Computed values

Task: estimate the r2SCAN+rVV10 result for SrPd2As2 in P4/mmm.
Answer: net spin moment 0.00 μB/atom

Q: What does r²SCAN give for Mg3In in I4/mmm?
A: The volume is 22.2 Å³ per atom.

Task: estimate the HSE06+D3 result for K5(NO2)(OH)4 in P1.
Answer: theoretical minimum direct band gap 4.34 eV, density 2.17 g/cm^3 and energy relative to competing phases 38 meV atom⁻¹

Task: estimate the r²SCAN result for CuSeS in P213.
Answer: luminous transmittance in daylight (200 nm film) 7 %, reflectance R at λ = 633 nm 11 %, Q_LSP (−ε′/ε″) at 633 nm 0.00 and reflectance contrast between polarisations at 633 nm 0 points

Q: What does HSE06 give for IrSiAs in Pmn21?
A: The theoretical minimum direct band gap is 0.85 eV.

Q: What does r2SCAN, averaged at 300 K give for Sr2HgWO6 in C2/m?
A: The avg. m_h* is 0.81 m0.

Task: estimate the r2SCAN, of the electrons alone, at long wavelengths result for NaLiRa2F6 in Fm-3m.
Answer: birefringence Δn 0.000 and n 1.583

Q: What does r²SCAN give for BaMg2Pb2 in P4/nmm?
A: The net spin moment is 0.00 μB/atom.

Task: estimate the r²SCAN result for GeMoN2S in P3m1.
Answer: volume 13.8 Å³ per atom

Q: What does r2SCAN+rVV10, for the best-conducting or the mean polarisation give for BaSrBi6 in Fm-3m?
A: The energy of the lowest-lying plasmon mode for the most conducting or the mean polarization is 10.72 eV.

Task: estimate the PBEsol result for Li2HgGeO4 in I-42m.
Answer: volume 11.8 Å³ per atom

Task: estimate the r2SCAN+rVV10 result for 6R-TaS2 in R3m.
Answer: enthalpy of formation -1.20 eV/atom
In the lab, TaS2 (phase not stated) shows a formation enthalpy of -84.6 kcal/mol (298 K).

Task: estimate the HSE06 result for YAgO2 in R-3m.
Answer: net spin moment 0.00 μB/atom

Q: What does r²SCAN give for Li2UO4 in C2/m (temperature: 300)?
A: The maximum directional lattice thermal conductivity at 300 K from the Boltzmann transport equation with r2SCAN is 19.27 W m⁻¹ K⁻¹, the lowest directional κ_L at 300 K (r2SCAN) is 3.72 W m⁻¹ K⁻¹, the κ_ph anisotropy (most conductive over least conductive direction) at T = 300 K in r2SCAN is 5.2, the average LTC at 300 K excluding isotope scattering, from r2SCAN Boltzmann transport calculations is 9.72 W m⁻¹ K⁻¹, the mean fractional phonon linewidth ⟨Γ/ω⟩ at T = 300 K from r²SCAN is 2.0 % and the fractional four-phonon contribution to the inverse lifetime of heat-carrying phonons at 300 K from Boltzmann transport theory at the r2SCAN level is 5 %.

Task: estimate the r²SCAN result for Ga2GeO5 in P-1.
Answer: theoretical band gap 3.44 eV

Task: estimate the r²SCAN result for TlAg2S2 in I4/mmm.
Answer: smallest principal value of ħω_p 2.64 eV, total solar absorptance of a smooth, flat surface 68 % and luminous transmittance in daylight (200 nm film) 11 %